Simulation summary

With DFT (r2SCAN), we obtain for Ba$_{2}$PtSn$_{6}$ (space group #164) a bulk modulus of 33 GPa.
With DFT (r2SCAN), we obtain for RuNb$_{15}$N$_{16}$ (space group #42) a bulk modulus of 326 GPa.
With r2SCAN+U, we obtain for Mg$_{7}$PdMo$_{16}$O$_{32}$ (space group #121) a bulk modulus of 155 GPa.
With DFT (r2SCAN), we obtain for Sc2TcSi2 (space group P4/mbm) a bulk modulus of 140 GPa.
Calculations on Ag2ZnSiTe4 (space group I-42m) with r2SCAN+rVV10 yield a bulk modulus of 50 GPa.
With DFT (r2SCAN), we obtain for V$_{2}$MoRe (space group #225) a bulk modulus of 273 GPa.
With DFT (r2SCAN), we obtain for Y$_{2}$Ir$_{2}$Ga (space group #15) a bulk modulus of 121 GPa.
With DFT (r2SCAN), we obtain for Pt$_{15}$MoSe$_{16}$ (space group #42) a bulk modulus of 104 GPa.
Calculations on Na2ICl (space group R-3m) with DFT (r2SCAN) yield a bulk modulus of 21 GPa.
With r2SCAN+rVV10, we obtain for Sc2TaN3 (space group Pnma) a bulk modulus of 268 GPa.
Calculations on NiSe (space group #166) with r2SCAN+rVV10 yield a bulk modulus of 69 GPa.
With DFT-PBEsol, we obtain for Ti$_{2}$CN (space group #123) a bulk modulus of 287 GPa.